Simulation summary

| Formula | Space group | System | Theory | Remark | Result |
|---|---|---|---|---|---|
| polar orthorhombic (Pca21) HfO2 with La on 3.12% of the cation sites and F on 1.56% of the anion sites | - | fully relaxed, single Hf31LaO63F SQS | r²SCAN | not checked against measurements | bulk modulus K (VRH) 215 GPa; modulus of rigidity (Hill average) 113 GPa |
| bixbyite indium sesquioxide | Ia-3, #206 | substitutional scandium on the indium site, indium site having 6 oxygen neighbours, mean distance 2.19 Å, excess of spin-up over spin-down worth 1 μB at charge +1 and 0 μB at charge 0 | DD-r2SCAN | from an extrapolated curve; such barriers missed their lab check, and real ones can be far lower | electron capture barrier from Marcus theory (initial charge state +1) 0.70 eV |
| rutile titania | P42/mnm, #136 | substitutional silver on the titanium site, μ_tot(q = 0) = 1 μB, μ_tot(q = -1) = 0 μB, q = 0 in a metastable atomic configuration | DD-r2SCAN | the spin is unsure; depends on the cell's size; such barriers missed their lab check, and real ones can be far lower | electron capture barrier from Marcus theory (initial charge state 0) 1.02 eV |
| a-In–Ga–Zn–O with cation ratio In:Ga:Zn = 3:1:1 | - | metal with a share of the trapped electrons at an O vacancy (charge 0) | LAK on r2SCAN geometries | such values missed their lab check, which had only other elements; a learned potential made the glass; some sites may ionize in a larger cell; some sites include a lasting rearrangement of the glass | average absolute ¹¹⁵In quadrupole coupling constant C_Q over 20 sites occupied by In 232 MHz; ¹¹⁵In nuclear quadrupole coupling constant C_Q (absolute value, minimum over 20 indium sites) 130 MHz; largest absolute ¹¹⁵In quadrupole coupling constant C_Q among 20 sites where the atom is In 441 MHz; standard deviation (1σ) of the magnitude of the ¹¹⁵In quadrupolar coupling constant C_Q over 20 In sites 85 MHz; mean abs(C_Q) of ¹¹⁵In bonded to 4 O (15 sites) 227 MHz; mean abs(C_Q) of ¹¹⁵In bonded to 5 O (3 sites) 164 MHz |
| amorphous In-Ga-Zn oxide (In:Ga:Zn = 2:1:1) | - | O atom (bonded to 2 In, 1 Ga and 1 Zn; to 1 In, 1 Ga and 1 Zn without the defect; 3.11 Å from the defect) at interstitial H (charge -1; as a hydroxyl; nearest metals In at 2.7 Å, In at 2.8 Å, In at 2.9 Å, Ga at 2.9 Å and Ga at 2.9 Å) | LAK on r2SCAN geometries | such values missed their lab check; a learned potential made the glass; metals trap two of the electrons, and in HSE06 such forms are almost never as stable as charge +1; includes a lasting rearrangement of the glass | ¹⁷O quadrupolar coupling constant C_Q -2.27 MHz |
| oxygen vacancy near the a-SiO2/a-InGaZnO4 interface (model 2) | - | a-InGaZnO4 side, 1.3 Å from interface 2, local coordination 2 In + 1 Zn | HSE | one site in one model; shallow levels aren't counted; a lower structure may be missing | stable defect charge from VBM to CBM of amorphous InGaZnO4 2 e |
| gas-phase insertion Pt(CH3)2(cod) + SiH2 → Pt(SiH2CH3)(CH3)(cod) | - | cod: 1,5-cyclooctadiene | PBE0-D3(BJ)//ωB97X-D3(BJ) | the same calculation in ωB97M-V missed its lab check on transition metals' reaction enthalpies | ΔrH(298 K) -330.4 kJ/mol |
| substrate-free alpha-Ga2O3 film (R-3c corundum) with (0001) orientation and 6 layers of cations | - | Miller indices referred to a 5.0 × 5.0 × 13.4 Å cell, clean surface | one-shot HSE06 on r2SCAN+rVV10 orbitals and geometries | this method missed its lab check; the k-mesh can miss a band edge | IE from the bulk valence band edge (two-face mean) 8.02 eV |